Computed values

According to r2SCAN+rVV10, KLiBe₅F₁₂ (space group P2₁, no. 4) has a volumetric mass density of 1.94 g/cc and an E_coh of 5.15 eV/atom.